| compound | system | functional | shortest bond from adsorbate I to surface Ir [Å] | longest C-H bond length within the adsorbate [Å] | C-C bond length within the adsorbate [Å] | C-I bond length within the adsorbate [Å] |
|---|---|---|---|---|---|---|
| CH3CH2I adsorbed on Ir(111) precovered with 1.9 (EtCp) per nm² | 1.61 nm² cell | rev-vdW-DF2 | 2.68 | 1.11 | 1.51 | 2.22 |